trigonal CuCo in P-3m1 by PBE => volume per atom 11 Å³ per atom